{"compound": "the gas-phase reaction GaH3(OH2) → GaH3 + H2O", "method": "PBE0-D3(BJ)", "remark": "this method missed its lab check", "bond dissociation enthalpy at 298 K [kJ/mol]": 47.4, "reaction entropy at 298 K and 1 bar [J/(mol K)]": 109}
{"compound": "bare Ru(0001)", "system": "C atom (bonded to 3 F and C; C-F 1.33 to 1.37 Å, C-C 1.50 Å) of intact adsorbed hexafluoroacetylacetone (enol), coverage 0.99 per nm²", "method": "PBEsol ΔSCF on r2SCAN+rVV10 geometries", "remark": "its lab check passed, but had no case like this", "core-level C 1s binding energy (from the Fermi level, calibrated to one measured line) [eV]": 291.38}
{"compound": "surface reaction CH₃NCH₂O_ads → CH₃NCH₂_ads + O_ads on single-crystal Cu(111)", "method": "harmonic transition-state theory on rev-vdW-DF2", "remark": "this method missed its lab check on barriers", "log10 of the forward rate constant in s⁻¹ (200 °C)": 7.2, "log10 of the forward rate constant in s⁻¹ (300 °C)": 8.3, "log10 of the forward rate constant in s⁻¹ (400 °C)": 9.1, "log10 of the backward rate constant in s⁻¹ (300 °C, per site at unit coverages)": 8.7}
{"compound": "gas-phase dissociative electron attachment e⁻ + WCl5(SMe) → WCl4(SMe) + Cl⁻", "method": "B2GP-PLYP-D3(BJ)//ωB97X-D3(BJ)", "remark": "not checked against measurements", "thermochemical threshold energy at 0 K [eV]": -1.42}
{"compound": "OH-terminated SiO₂(101) (α-cristobalite, single silanols, 4.9 OH nm⁻²)", "system": "etch step (*O)GeF3 + HF(g) → *OH + GeF4(g) (HF breaking the last Ge-O back bond; once the site has reacted with 2 HF; Ge in place of the reacting Si atom; the site also has a dative bond to *OH), simulation cell of 1.63 nm²", "method": "HSE06-D3(BJ)//r2SCAN+rVV10", "remark": "the reference surface relaxed to a lower form", "computed gap of the thin slab with its surface states (before the step) [eV]": 7.14, "highest occupied level of the slab (before the step, relative to vacuum) [eV]": -9.20, "lowest unoccupied level of the slab (before the step, relative to vacuum) [eV]": -2.06, "computed gap of the thin slab with its surface states (after the step, with any gaseous product gone) [eV]": 7.64, "highest occupied level of the slab (after the step, with any gaseous product gone, relative to vacuum) [eV]": -8.94, "lowest unoccupied level of the slab (after the step, with any gaseous product gone, relative to vacuum) [eV]": -1.31}
{"compound": "one Cd atom on free-standing pristine monolayer 1H-WS2", "method": "RPBE on r2SCAN+rVV10 geometries", "remark": "the same calculation in r2SCAN+rVV10 missed its lab check", "binding energy (at its deepest site, against the free atom, positive if bound) [eV]": -0.15, "energy relative to the free atom (at the transition state for passing through) [eV]": 9.85}
{"compound": "single Ga atom on freestanding GaSe monolayer with one Se vacancy in the top Se layer", "method": "rev-vdW-DF2 on r2SCAN+rVV10 geometries", "remark": "not checked against measurements; may not be converged", "barrier to pass through the sheet from its deepest site [eV]": 2.25}
{"compound": "SiO₂ (nitrided) on SiC (4H polytype, polar planes)", "system": "mean line of the regular Si atoms inside the amorphous SiO2 in a stack", "method": "r2SCAN ΔSCF on HSE06 geometries", "remark": "one small model of the interface; includes this model's interface dipole", "core-level Si 2p binding energy (from the valence band maximum of 4H-SiC, calibrated to one measured line) [eV]": 102.29}
{"compound": "CH₃NH₂–MoSi₂(110) adsorption system (tetragonal substrate, molybdenum/silicon surface termination)", "method": "r2SCAN+rVV10//rev-vdW-DF2", "remark": "the same calculation in rev-vdW-DF2 missed its lab check on binding energies", "harmonic free energy of adsorption at 10 Pa (200 °C) [eV]": -0.17, "harmonic free energy of adsorption at 10 Pa (300 °C) [eV]": 0.08, "harmonic free energy of adsorption at 10 Pa (400 °C) [eV]": 0.32}
{"compound": "Si-N hydrolysis reaction, assisted by H₂PO₄⁻, in aqueous etching of silicon nitride (modeled as a Si(NHSiH₃)₂(NH₂)-NH₂ cluster)", "system": "microsolvated by 3 extra waters, 1 mol/L etchant, associative route", "method": "ωB97M-V/SMD//B3LYP-D4", "remark": "this method missed its lab check; in ωB97M-V/SMD it lies below a neighboring minimum, so is no barrier from that side", "Gibbs energy of the fourth transition state relative to the separated reactants (H transfer, 25 °C) [kJ/mol]": -7.1}
{"compound": "(101̄4) surface of MgCl₂", "system": "reaction Mg(TMEDA)* + 2 Cl* → Mg vacancy + MgCl2(TMEDA)(g) (TMEDA = tetramethylethylenediamine) at a top Mg atom (originally bonded to 5 Cl), surface area of 1.56 nm² per cell", "method": "rev-vdW-DF2//r2SCAN+rVV10", "remark": "not checked against measurements", "desorption energy of the etch product [eV]": 2.35}
{"compound": "Mo(PF₃)₂⁻(g) → Mo(PF₃)(g) + PF₃⁻(g)", "method": "ωB97M-V//ωB97X-D3(BJ)", "remark": "not checked against measurements; a ground state's spin is unsure", "dissociation energy at 0 K [eV]": 3.49}